DFT results

Q: What does r2SCAN-D4//ωB97X-D3(BJ) give for an intermediate complex in the gas-phase oxidative addition reaction of PtCl2(CO) with SiH4 yielding PtH(SiH3)Cl2(CO) (singlet, both breaking and forming bonds present) (remark: not checked against measurements)?
A: The enthalpy at 298 K relative to the separated reactants is -84.8 kJ/mol.

Task: estimate the HSE06 hybrid DFT result for an interstitial N atom (N_i) in monoclinic As2Se3 (P2_1/c).
Answer: distance from the N atom to its nearest neighbour, Se (charge -1) 1.85 Å

Q: What does RPBE give for oxygen vacancy (V_O) close to the interface between amorphous HfO2 and amorphous SiO2 (0.3 Å into the amorphous HfO2 from interface 1, total charge 0, reaction: the O vacancy + H2 → 2 H on its cations) (remark: one path at one site in one model; the H2 is bound to the site; not checked against measurements)?
A: The reverse barrier is 1.23 eV.

Task: estimate the RPBE result for O at the Σ5 (001) twist grain boundary in fcc Rh (1.38 solute atoms per nm²) (remark: the same calculation in r2SCAN missed its lab check).
Answer: segregation energy from its most stable site in bulk Rh (negative if bound) (most stable site) -1.03 eV

Q: What does LAK ΔSCF on r2SCAN geometries give for a Ga atom (neighbours O at 1.79, 1.84, 1.92 and 1.95 Å; nearest metal Zn at 2.73 Å; 2.45 Å from the defect) at interstitial H (charge +1; as a hydroxyl; nearest metals Ga at 2.5 Å, Zn at 2.6 Å, Zn at 2.6 Å, Ga at 2.7 Å and In at 2.7 Å) in amorphous In-Ga-Zn-O (In:Ga:Zn = 1:1:2) (remark: not checked against measurements; a learned potential made the glass; without the cell's charged background, about 0.2 eV higher per unit of positive charge)?
A: The core-level Ga 2p binding-energy shift (relative to its element's mean in the defect-free film) is 0.14 eV.

Q: What does PBE0-D3(BJ)/SMD//B3LYP-D4 give for Sn–O bond cleavage in Sn(OH)3-OSn(OH)2CH3 (tin-oxo photoresist cluster model) by H3PO4 in aqueous solution (alternative path (not the lowest found) with the incoming ligand adding to the metal first, 3 extra explicit waters, 1 M etchant) (remark: this method missed its lab check; rough, as a constrained structure stands in for a saddle; the metal has fewer neighbors than in many solids, so may react far more easily than its film; the metal may hold too few waters; ωB97M-V's barriers on metals are below measured ones; forms with a further bridge, which can be much lower, were left out)?
A: The Gibbs energy barrier at 25 °C (largest rise from the reactants or any minimum reached first) is 45.6 kJ/mol.

Q: What does transition-state theory on rev-vdW-DF2//r2SCAN+rVV10 give for the reaction N-H* + Ru(tmm)(CO)3 → N-Ru(CO)3(tmm·H)* (Ru(tmm)(CO)3 = tricarbonyl(trimethylenemethane)ruthenium) at a full inhibitor layer of methanesulfonic acid (bound by MeSO3H + NH2* → CH3SO3* + NH3; 3.4 per nm²) on amorphous Si3N4 with 4.3 NH2 and 4.3 NH per nm² (1.16 nm² cell, gas at 10 Pa) (remark: not checked against measurements; a higher saddle may lie on the way; from a constrained structure, not a true saddle; its edge-sharing tetrahedra may be unusually reactive; one patch of a glass that a learned potential made; the product can fall back, so it assumes a further step that takes 1 s; the slab has a lower form; the true top may be higher; with estimated vibrations)?
A: The log10 of the net rate per site in s⁻¹, ignoring competing reactions (150 °C) is -30.8, the log10 of the net rate per site in s⁻¹, ignoring competing reactions (250 °C) is -25.1 and the log10 of the net rate per site in s⁻¹, ignoring competing reactions (350 °C) is -22.6.

Q: What does BEEF-vdW on rev-vdW-DF2 geometries give for an ordered monolayer of the thiol C18H38S (R-SH → RS* + ½ H2, R = octadecyl) on bare TiN(100) (4.48 molecules per nm², 2 per cell) (remark: not checked against measurements)?
A: The reaction energy per molecule (from the uncoated surface and the gas, negative if favourable) is -2.01 eV and the work function of the uncoated surface is 3.14 eV.

Task: estimate the HSE06 on r2SCAN+rVV10 geometries result for w-Al0.75Sc0.25N:La with La at 16.7% of cation sites ((0001) epitaxial film, biaxial strain of -1%, alloy modelled by one Al28Sc12La8N48 SQS, spatially uniform P reversal passing through hexagonal BN-like layers).
Answer: computed band gap (at the transition state) 2.80 eV

Task: estimate the rev-vdW-DF2 result for the reaction N(CH3)2* → CH3NCH2* + H* on Mo(321).
Answer: C-H distance in the transition state (breaking bond) 1.56 Å, magnitude of the transition state's imaginary frequency (rigid slab) 912 cm-1, net Bader charge on the adsorbate in the transition state -0.61 e and zero-point correction to the forward barrier -0.14 eV

Task: estimate the DD-RSH-CAM result for Na incorporated on the Al sublattice (Na_Al) in Al5Y3O12 garnet (substitutional site 16a, coordination number 6 with O ligands, mean bond length at the site 1.92 Å) (remark: this charge state isn't settled).
Answer: distance from the Na atom to its nearest neighbour, O (charge -2) 2.21 Å and displacement of the Na atom from the lattice site (charge -2) 0.00 Å

Q: What does r2SCAN meta-GGA give for an O atom (bonded to 1 In, 1 Ga and 2 Zn; 2.44 Å from the defect) at interstitial H (charge -1; as H on metal; nearest metals Ga at 1.7 Å, Ga at 1.8 Å, In at 2.7 Å, Zn at 3.0 Å and Ga at 3.3 Å) in amorphous In-Ga-Zn oxide (In:Ga:Zn = 2:1:2) (remark: such values missed their lab check; a learned potential made the glass; usually not the lowest form at this charge)?
A: The quadrupole coupling C_Q of ¹⁷O is -2.43 MHz and the field-gradient asymmetry η is 0.67.

Task: estimate the ωB97M-V//ωB97X-D3(BJ) result for the gas-phase dissociation LaCl2(NEtMe)⁺ → LaCl(NEtMe)⁺ + Cl (remark: not checked against measurements).
Answer: dissociation energy at 0 K 2.99 eV

Q: What does scalar-relativistic r2SCAN give for an isolated neutral Mn–Br atom pair (lowest-energy state found, ratio of the interatomic potential to the unscreened nuclear repulsion) (remark: not checked against measurements)?
A: The screening function (0.6 Å apart) is 0.0384, the screening function (0.7 Å apart) is 0.0268, the screening function (0.8 Å apart) is 0.0186, the screening function (0.9 Å apart) is 0.0128, the screening function (1 Å apart) is 0.00881 and the screening function (1.1 Å apart) is 0.00616.

Q: What does PBE0-D3(BJ) give for the gas-phase reaction Sb(SiH3)3 → Sb(SiH3)2 + SiH3?
A: The bond dissociation enthalpy at 298 K is 248.6 kJ/mol and the reaction entropy at 298 K and 1 bar is 166 J/(mol K).

Task: estimate the r2SCAN-D4//ωB97X-D3(BJ) result for the gas-phase dissociative ionization e⁻ + SbH2F → SbH2 + F⁺ + 2 e⁻ (remark: not checked against measurements).
Answer: thermochemical threshold energy at 0 K 21.81 eV

Q: What does r2SCAN + T-matrix and Boltzmann transport give for Na incorporated on the B sublattice (Na_B) in c-BN (charge -2, defect conc. 1E20 cm-3, w/o free-carrier scattering) (remark: this method missed its lab check on dopants that give free carriers)?
A: The mean phonon-defect scattering rate from the mass change alone (3 THz) is 0.022 ns⁻¹, the mean phonon-defect scattering rate from the mass change alone (4 THz) is 0.074 ns⁻¹, the mean phonon-defect scattering rate from the mass change alone (6 THz) is 0.45 ns⁻¹, the mean phonon-defect scattering rate from the mass change alone (8 THz) is 1.9 ns⁻¹, the mean phonon-defect scattering rate from the mass change alone (12 THz) is 23 ns⁻¹ and the mean phonon-defect scattering rate from the mass change alone (16 THz) is 63 ns⁻¹.

Q: What does scalar-relativistic Hartree-Fock give for an isolated neutral V–Ta atom pair (zero of energy at infinitely separated atoms, lowest electronic state obtained) (remark: not checked against measurements; lacks spin-orbit coupling, which matters here)?
A: The interaction energy (1.6 Å apart) is 9.219 eV, the interaction energy (1.8 Å apart) is 4.681 eV and the interaction energy (2 Å apart) is 2.657 eV.

Q: What does scalar-relativistic CCSD(T) give for an isolated neutral Cr–Sn atom pair (lowest electronic state found, head-on collision, vs. center-of-mass energy) (remark: not checked against measurements)?
A: The distance of closest approach (at 1000 eV) is 0.610 Å and the distance of closest approach (at 3000 eV) is 0.4302 Å.

Task: estimate the RPBE//rev-vdW-DF2 result for the reaction SiF2N(CH3)2* → N(CH3)2* + SiF2* on Si-terminated MnP-type RhSi(011) (axes b < a < c) (remark: not checked against measurements).
Answer: reaction energy (each species adsorbed separately) 0.19 eV

Q: What does optB88-vdW//rev-vdW-DF2 give for an adlayer of NiCp on Si-terminated NiSi2(111) (periodic surface cell of 1.54 square nanometres) (remark: not checked against measurements; the surface itself rearranges; at best metastable in rev-vdW-DF2)?
A: The mean formation energy per adsorbate (5.2 per nm², against Ni(s), CH4(g) and H2(g)) is 5.74 eV.

Task: estimate the rev-vdW-DF2 result for Cu grown pseudomorphically on Ag(110) (remark: the same calculation in r2SCAN+rVV10 missed its lab check on wetting; two layers have merged into one denser, buckled layer).
Answer: energy per atom to add monolayer 2 from the unstrained bulk metal 0.29 eV and energy per atom to add monolayer 3 from the unstrained bulk metal -0.03 eV

Task: estimate the PBEsol ΔSCF on r2SCAN+rVV10 geometries result for a C atom (bonded to H and 2 C) of intact adsorbed hexafluoroacetylacetone (enol) on bare Si(100), with buckled dimers (p(2×2)) (coverage 0.85 per nm²) (remark: not checked against measurements; less sure, as electrons probably drifted into a level that the hole pulls down).
Answer: core-level C 1s binding-energy shift (relative to C bonded to H and 2 C in gaseous Hhfac) -2.10 eV

Task: estimate the rev-vdW-DF2//r2SCAN+rVV10 result for the reaction O-InCl2* + H2O → O-InCl(OH)* + HCl (co-reactant's ligand exchange; following O-H* + InCl3 → O-InCl2* + HCl; the grafted In is bonded to three O of the surface) on non-crystalline InGaZnO4 with 6.9 surface OH per nm² (1.16 nm² simulation cell) (remark: r2SCAN+rVV10 missed its lab check on barriers; a higher saddle may lie on the way; a lower path may exist; no saddle was found; one patch of a glass that a learned potential made).
Answer: activation barrier (from the adsorbed state) 1.48 eV

Q: What does HSE06 hybrid DFT give for substitutional N on the O site in amorphous In-Ga-O (In:Ga = 1:5) (O site, originally CN = 3 with r(O–Ga) = 1.84, 1.90, 1.98 Å, E_C − E_F = 0, w.r.t. ½N2 and ½O2) (remark: a learned potential made the glass; not checked against measurements, and a related check on crystals missed; a single hole may be bound too weakly; one site in one model)?
A: The formation energy (charge 0) is 4.59 eV.

Task: estimate the r2SCAN-D4//ωB97X-D3(BJ) result for vapor-phase CF3CHFCHF2 splitting into neutral CHF2CHF and CF3 fragments (parent molecule: 1,1,1,2,3,3-hexafluoropropane) (remark: not checked against measurements).
Answer: bond dissociation energy at 0 K 3.66 eV

Q: What does r2SCAN+rVV10 give for a C atom (bonded to 2 H, C and S) of intact adsorbed HexSH on hydroxylated (-111) surface of monoclinic HfO2 with 2.3 terminal and 2.3 bridging OH groups per nm² (adsorption density 0.76 nm⁻²)?
A: The bond length C-H is 1.09 Å, the bond length C-C is 1.52 Å, the bond length C-S is 1.83 Å and the height above the adsorbate-free surface's top heavy atom is 1.8 Å.

Task: estimate the HSE06 hybrid DFT result for the vacancy-F pair (V_Zr–F_O) in ZrHfO4 (Pc) (ordered alloy, lowest-energy configuration for each charge state) (remark: its two charges lie on unlike sites or axes; not checked against measurements).
Answer: transition level above valence band (-1/-3) 1.72 eV, pressure coefficient of the transition level's height above the valence band (-1/-3) 8 meV/GPa and pressure coefficient of the transition level's depth below the conduction band (-1/-3) 3 meV/GPa

Q: What does r2SCAN-D4/SMD//B3LYP-D4 give for OH⁻ attack on a Si(OH)3-OSiF3 cluster representing SiO2 with Si–O bond rupture in aqueous medium (explicit solvation by 3 further H2O, 1 mol dm⁻³ etchant, by an associative mechanism) (remark: this method missed its lab check; the change with temperature is unreliable)?
A: The log10 of the Eyring rate per bond in s⁻¹ (80 °C, 1 mol/L of etchant) is 5.1.

Task: estimate the B2GP-PLYP-D3(BJ)//ωB97X-D3(BJ) result for the reaction AlOBr(g) + e⁻ → AlBr⁺(g) + O(g) + 2e⁻ (remark: not checked against measurements).
Answer: thermochemical threshold energy at 0 K 13.35 eV

Q: What does r2SCAN meta-GGA give for an O atom (bonded to 2 In and 1 Ga; to 3 In and 1 Ga without the defect; 3.63 Å from the defect) at interstitial H (charge -1; as a hydroxyl; nearest metals Zn at 2.6 Å, In at 2.8 Å, In at 2.9 Å, In at 3.1 Å and In at 3.1 Å) in amorphous In-Ga-Zn-O (In:Ga:Zn = 5:1:3) (remark: not checked against measurements; a learned potential made the glass; metals trap two of the electrons, and in HSE06 such forms are almost never as stable as charge +1; includes a lasting rearrangement of the glass; without the cell's charged background, about 0.2 eV higher per unit of positive charge; with the core hole its sign may differ)?
A: The initial-state O 1s binding-energy shift (relative to its element's mean in the defect-free film) is -1.00 eV and the initial-state O 1s binding-energy shift (relative to the same atom without the defect) is -0.77 eV.

Q: What does rev-vdW-DF2//r2SCAN+rVV10 give for the reaction Hf(MeCp)2Me(OMe) → Hf(MeCp)2(OMe)* + Me* (Hf(MeCp)2Me(OMe) = methoxo(methyl)bis(methylcyclopentadienyl)hafnium) at a full inhibitor layer of trimethoxy(propyl)silane (bound by Si(nPr)(OMe)3 → SiC5H13O2* + CH2O* + ½ H2; 2.0 per nm²), less one molecule per cell, on bare (110) face of tungsten (1.48 nm² periodic slab model) (remark: not checked against measurements; from a constrained structure, not a true saddle; the reference layer relaxed to a lower form)?
A: The transition-state energy (relative to the separated reactants) is -0.98 eV, the activation barrier (from the adsorbed state) is 0.57 eV and the shift of the transition-state energy by the inhibitor (inhibited less uninhibited surface, each at its best site) is 1.56 eV.